Calculated properties

[DFT-PBE] ilmenite-type LiNbO₃(10-11) surface, 17.3 Å film: surface energy = 0.63 J/m2
[DFT-PBE] AlAsGaSb(11-20) surface (P3m1, No. 156), 4.2 Å film: surface energy = 0.38 J/m2
[r2SCAN+rVV10] BaHgPb(001) surface (C2/m, No. 12), 18.3 Å film (remark: doubtful: it includes the strain energy of another functional's geometry): surface energy = 0.58 J/m2
[DFT-PBEsol] VWSi4 (Cmmm), (010) surface, 11.7 Å film: surface energy = 2.59 J/m2
[DFT (LDA)] purple plague (Al2Au) (Fm-3m), (111) surface, 13.9 Å film (remark: doubtful: it includes the strain energy of another functional's geometry): surface energy = 1.23 J/m2
[MACE-MPA-0 (machine-learned potential)] face-centered cubic Pt(110) surface, 20.8 Å film: surface energy = 2.07 J/m2 [expt.: Pt (Fm-3m): mean surface energy = 2.28 J/m² (at the melting point)]
[r2SCAN+rVV10] scheelite-type NaO₄Re(001) surface, 11.5 Å film (remark: doubtful: it includes the strain energy of another functional's geometry): surface energy = 0.37 J/m2
[EAM (force field)] MoTi(100) surface (Cmmm, No. 65), 4.8 Å film: surface energy = 2.03 J/m2